{"formula": "clean (110) surface of copper", "case": "reaction [C5H14NSi]* + HfCl4 → Cl* + [C5H14NSi]HfCl3* at a full inhibitor layer of (dimethylamino)trimethylsilane (bound by SiMe3(NMe2) → SiC5H14N* + ½ H2; 1.9 per nm²), 1.08 nm² cell, gas at 10 Pa", "xc": "transition-state theory on rev-vdW-DF2//r2SCAN+rVV10", "remark": "not checked against measurements; from a constrained structure, not a true saddle; the top may be a constrained point on the way into the layer; with estimated vibrations", "Arrhenius activation energy of the reaction from the adsorbed state (250 °C) [eV]": 0.45, "log10 of the rate constant of the reaction from the adsorbed state in s⁻¹ (250 °C)": 8.8, "log10 of the reverse rate constant in s⁻¹ (250 °C)": 7.3, "log10 of the forward rate per site in s⁻¹, ignoring the reverse reaction (250 °C)": 2.4}
{"formula": "clean (0001) surface of ruthenium", "case": "reaction Hf(MeCp)2Me2 → C14H19Hf* + H* (by C-H scission; Hf(MeCp)2Me2 = dimethylbis(methylcyclopentadienyl)hafnium), 1.57 nm² cell, gas at 10 Pa", "xc": "transition-state theory on r2SCAN+rVV10", "remark": "this method missed its lab check on sticking probabilities; a higher saddle may lie on the way; a lower path may exist; the adsorbed molecule has a nearly broken bond; with estimated vibrations", "Arrhenius activation energy of the reaction from the adsorbed state (250 °C) [eV]": 0.18, "log10 of the prefactor of the reaction from the adsorbed state in s⁻¹ (250 °C)": 12.6, "log10 of the rate constant of the reaction from the adsorbed state in s⁻¹ (250 °C)": 10.8}
{"formula": "amorphous HfO₂ surface with an OH density of 6.7 nm⁻²", "case": "reaction [C5H7O2]* + HfCpCl3 → Cl* + [C5H7O2]Hf(C5H5)Cl2* (HfCpCl3 = trichloro(cyclopentadienyl)hafnium) at a full inhibitor layer of acetylacetone (enol) (bound by Hacac + OH* → C5H7O2* + H2O; 3.3 per nm²), 1.19 nm² cell, gas at 10 Pa", "xc": "transition-state theory on ωB97M-V//r2SCAN+rVV10", "remark": "not checked against measurements; from a constrained structure, not a true saddle; one patch of a glass that a learned potential made; the true top may be higher; with estimated vibrations", "Arrhenius activation energy of the reaction from the adsorbed state (250 °C) [eV]": 1.21, "log10 of the rate constant of the reaction from the adsorbed state in s⁻¹ (250 °C)": 0.3, "log10 of the forward rate per site in s⁻¹, ignoring the reverse reaction (250 °C)": -7.9}
{"formula": "bare W(110)", "case": "reaction HfCpCl3 → C5H4Cl3Hf* + H* (by C-H scission; HfCpCl3 = trichloro(cyclopentadienyl)hafnium) at a full inhibitor layer of butanethiol (bound by BuSH → C4H9S* + ½ H2; 6.1 per nm²), less one molecule per cell,, 1.48 nm² cell, gas at 10 Pa", "xc": "transition-state theory on rev-vdW-DF2//r2SCAN+rVV10", "remark": "not checked against measurements; the inhibitors move aside, over an unknown barrier; the reference layer relaxed to a lower form; with estimated vibrations", "Arrhenius activation energy of the reaction from the adsorbed state (250 °C) [eV]": 1.40, "log10 of the rate constant of the reaction from the adsorbed state in s⁻¹ (250 °C)": -1.3, "log10 of the reverse rate constant in s⁻¹ (250 °C)": 1.3, "log10 of the reaction probability per collision (250 °C)": -15.9}
{"formula": "methylated amorphous SiO2 (a model of SiOCH), with 2.8 Si-CH3 and 1.4 OH per nm², carrying the product of O-H* + Ru(dmpd)2 → O-Ru(dmpd)* + Hdmpd", "case": "reaction Ru(dmpd)* + H2 → RuH* + Hdmpd, 1.45 nm² cell, gas at 10 Pa", "xc": "transition-state theory on ωB97M-V//r2SCAN+rVV10", "remark": "not checked against measurements; a spin crossing wasn't calculated; one patch of a glass that a learned potential made; the precursor's own reaction is doubtful; the slab may have a lower form", "Arrhenius activation energy of the reaction from the adsorbed state (250 °C) [eV]": 0.40, "log10 of the rate constant of the reaction from the adsorbed state in s⁻¹ (250 °C)": 8.6, "log10 of the reverse rate constant in s⁻¹ (250 °C)": 11.6, "log10 of the forward rate per site in s⁻¹, ignoring the reverse reaction (250 °C)": 3.1}
{"formula": "TiN(111) with θ(O) = 1 at the next N sites and θ(H) = 1/3 on top of the O", "case": "reaction O-H* + Ru(C6H6)(chd) → O-Ru(C6H6)(chd·H)* (Ru(C6H6)(chd) = (benzene)(1,3-cyclohexadiene)ruthenium), 0.93 nm² cell, gas at 10 Pa", "xc": "transition-state theory on r2SCAN+rVV10", "remark": "this method missed its lab check on sticking probabilities; a lower path may exist; the saddle may be that of another motion", "Arrhenius activation energy of the reaction from the adsorbed state (250 °C) [eV]": 1.58, "log10 of the prefactor of the reaction from the adsorbed state in s⁻¹ (250 °C)": 13.3, "log10 of the rate constant of the reaction from the adsorbed state in s⁻¹ (250 °C)": -1.9, "log10 of the reverse rate constant in s⁻¹ (250 °C)": 3.1, "log10 of the forward rate per site in s⁻¹, ignoring the reverse reaction (250 °C)": -7.1}
{"formula": "wurtzite CoO(0001) with 5.7 bridging OH per nm² (a model of cobalt's native oxide)", "case": "reaction O-H* + SiMe2(NMe2)2 → O-SiMe2(NMe2)* + HNMe2 (SiMe2(NMe2)2 = bis(dimethylamino)dimethylsilane), 1.40 nm² cell, gas at 10 Pa", "xc": "transition-state theory on r2SCAN+rVV10", "remark": "this method missed its lab check on sticking probabilities; a lower path may exist; includes a rearrangement of the surface; with estimated vibrations", "Arrhenius activation energy of the reaction from the adsorbed state (250 °C) [eV]": 1.14, "log10 of the prefactor of the reaction from the adsorbed state in s⁻¹ (250 °C)": 14.9, "log10 of the rate constant of the reaction from the adsorbed state in s⁻¹ (250 °C)": 3.9}
{"formula": "Si₀.₅Ge₀.₅(100) surface with each dimer's Si bearing OH and its Ge bearing H, on alternate sides of the dimer row", "case": "reaction O-H* + MoO2Cl2 → O-MoO2Cl* + HCl at a full inhibitor layer of (dimethylamino)trimethylsilane (bound by SiMe3(NMe2) + H* → SiC3H9* + C2H7N; 3.3 per nm²), less one molecule per cell,, 1.22 nm² cell, gas at 10 Pa", "xc": "transition-state theory on optB88-vdW//r2SCAN+rVV10", "remark": "not checked against measurements; one random arrangement of the alloy; with estimated vibrations", "Arrhenius activation energy of the reaction from the adsorbed state (400 °C) [eV]": 0.66, "log10 of the rate constant of the reaction from the adsorbed state in s⁻¹ (400 °C)": 8.3, "log10 of the reverse rate constant in s⁻¹ (400 °C)": 10.7, "log10 of the reaction probability per collision (400 °C)": -3.1}